Computed values

According to r²SCAN, Cu at the Σ13 (431)[-111] symmetric tilt grain boundary in bcc Mo (substituting for Mo 1.7 Å from the boundary plane, one solute atom per 1.01 nm²) (remark: this method missed its lab check) has a solute binding energy relative to a substitutional site in bulk Mo, negative if bound of -0.39 eV.